DFT results

| Compound | System | Theory | Result |
|---|---|---|---|
| product complex of the gas-phase protolysis Mo((CH3)3CN)2(N(CH3)2)2 + CH3CH(CH3)OH → Mo(CH3CH(CH3)O)((CH3)3CN)2(N(CH3)2) + HN(CH3)2 | singlet | ωB97X-D3(BJ) | separation of the hydrogen and nitrogen atoms between which the reaction forms a bond 1.01 Å; Mayer bond index of the H-N bond that the reaction creates 0.93 |
| transition state of the gas-phase protolysis Sc(N(CH3)2)3 + N2H4 → Sc(N(CH3)2)2(NH2NH) + HN(CH3)2 | singlet path | ωB97X-D3(BJ) | H-N distance (forming bond) 1.38 Å; Mayer's bond order for the nascent hydrogen-nitrogen bond 0.38 |
| post-reaction complex of the gas-phase protolysis Hf(N(CH3)2)4 + HI → Hf(N(CH3)2)3I + HN(CH3)2 | singlet | ωB97X-D3(BJ) | separation of the hydrogen and nitrogen atoms between which the reaction forms a bond 1.02 Å; Mayer bond index of the H-N bond that the reaction creates 0.94 |
| reactant complex of the gas-phase protolysis Ta((CH3)3CN)(N(CH3)2)3 + N2H4 → Ta((CH3)3CN)(N(CH3)2)2(NH2NH) + HN(CH3)2 | singlet | ωB97X-D3(BJ) | separation of the hydrogen and nitrogen atoms between which the reaction forms a bond 2.14 Å; Mayer bond index of the H-N bond that the reaction creates 0.02 |
| the product complex of the gas-phase reaction Hf(N(CH3)2)4 + C6H5OH → Hf(OC6H5)(N(CH3)2)3 + HN(CH3)2 | singlet; second reactant: a molecular model of a phenolic hydroxyl; surface modeled: an oxidised carbon mask, or a resist | ωB97X-D3(BJ) | separation of the hydrogen and nitrogen atoms between which the reaction forms a bond 1.02 Å; Mayer bond index of the H-N bond that the reaction creates 0.95 |